[PBEsol+DMFT] MnP-type VS: largest local d moment surviving at long times in the paramagnet = 0.445 μ_B, largest instantaneous d-electron local moment = 1.901 μ_B, quasiparticle mass enhancement = 1.539
[PBEsol+DMFT] HfNb2CrC4 (space group #12): largest local d moment surviving at long times in the paramagnet = 1.853 μ_B, largest instantaneous d-electron local moment = 2.515 μ_B
[PBEsol+DMFT] FeIr2Zn (space group #123), +2% biaxial strain in the (001) plane: largest local d moment surviving at long times in the paramagnet = 1.640 μ_B, largest instantaneous d-electron local moment = 2.295 μ_B, quasiparticle mass enhancement = 2.972
[PBEsol+DMFT] MnNiGa2 (space group #123): largest local d moment surviving at long times in the paramagnet = 2.355 μ_B, largest instantaneous d-electron local moment = 2.845 μ_B